First-principles data

compound; case; theory; remark; result
dissociation of adsorbed CH2N into adsorbed HCN and H on Mo(111); -; r2SCAN+rVV10//rev-vdW-DF2; not checked against measurements; reaction energy with each species adsorbed separately -0.58 eV
interstitial hydrogen near the interfaces of a HfO2/SiO2 bilayer dielectric on Si(110); 5.2 Å into the amorphous HfO2 from interface 3, the second interface of SiO2 with HfO2, bonded to 1 O at charge +1, bonded to 2 Hf at charge -1, Fermi level at the VBM of Si, against H2 molecules; r2SCAN meta-GGA; "one site in one model; not checked against measurements"; defect formation energy in charge state +1 -0.16 eV
reaction of adsorbed cyclo[C(O)CCHCH2CCHCHCH2] with adsorbed O to adsorbed cyclo[C(O)CCHCHCCHCHCH2] and OH on Rh(211); -; r2SCAN+rVV10//rev-vdW-DF2; "the same calculation in rev-vdW-DF2 missed its lab check; the slab's lower magnetic state isn't used"; activation energy E_a (reference: reactants adsorbed separately) 1.23 eV
aqueous reaction HF + H14N6Si4 (SMILES N[Si]1(N)N[SiH2]N[SiH2]N[SiH2]N1) → SiF(NH2)2(NHSiH2NHSiH2NHSiH2NH2); undissociated solutes at 1 mol L⁻¹ in pure water, no explicit solvent molecules; ωB97M-V/SMD//B3LYP-D4; "checked against only a few measurements; the continuum hydrates HF too weakly"; "free-energy change ΔG from reactants to products at 25 °C -56.2 kJ/mol; electronic energy change of the reaction -95.2 kJ/mol"
α-quartz SiO2; nitrogen at the oxygen position, charge 0, spin 1/2, about C1 symmetry, nucleus: O with 2 Si at 1.61 Å, 2.69 Å from the atom with the most spin, the lower in isotropic coupling's size of 2 such; DD-PBE0 on HSE06 geometries; -; "¹⁷O isotropic hyperfine coupling constant -1.92 MHz; ¹⁷O anisotropic HFCC A_aniso (A∥ = A_iso + 2A_aniso) -0.98 MHz; ¹⁷O quadrupolar coupling constant C_Q -5.44 MHz; spin density integrated over the atom's Voronoi cell 0.004 electrons"
metal–ferroelectric–metal stack (P4mm PbZr0.5Ti0.5O3 (001) film, RuO2 (101) electrodes with O termination, short-circuited); 11 cation planes thick, ending in PbO, ordered alloy, rutile RuO2 strained to fit the film, single domain; r2SCAN+rVV10; "the same calculation in HSE06 missed its lab check; the electrode is strained by up to 5.5%; an interface reacted"; "electron SBH at the interface on the tail side of the polarization vector 1.91 eV; electron Schottky barrier height with polarization pointing toward the interface 1.04 eV; Φ_p (P pointing away from the interface) 0.91 eV; φ_Bp at the interface where P points from the film into the electrode 1.77 eV"
intact Zn–O bond near the amorphous HfO2/amorphous InGaZnO4 interface; 0.4 Å into the amorphous HfO2 from interface 1, total charge 0, reaction: Zn-O + H2 → Zn-H + H-O; RPBE; "one path at one site in one model; the products have a lower arrangement; not checked against measurements"; reverse activation energy 0.34 eV
monoclinic ZrO2(-111), hydroxylated (4.5 bridging OH per nm²); "reaction C5H7O2* + H2O → Hacac + OH* at a full inhibitor layer of acetylacetone (enol) (bound by Hacac + OH* → C5H7O2* + H2O; 3.0 per nm²), supercell area of 1.33 nm²"; r2SCAN+rVV10; -; partial charge of the reacting H atom at the transition state from Bader analysis 0.63 e